Crystal  Space group  Case  Functional  Result
Nb4B2SnTe  P-6m2, No. 187  +2.4% [11-20] uniaxial strain, lateral dimensions fixed  hybrid DFT (HSE06)  density of states within about 0.2 eV of the Fermi level 0.342 states/eV per atom; energy relative to the unstrained cell 7.608 meV/atom; uniaxial stress, positive in tension 5.875 GPa
intermetallic Mo4Pt  R-3m, No. 166  -  v2-sregTM  density of states within about 0.2 eV of the Fermi level 0.811 states/eV per atom